BaPt4Si4 (space group I4/m) / DFT (PBEsol) / K_0: 137 GPa